Computed values

Task: estimate the r²SCAN result for the Σ3 (22-1)/(001)[1-10] asymmetric tilt grain boundary in fcc Rh.
Answer: minimum Rh–Rh separation 2.57 Å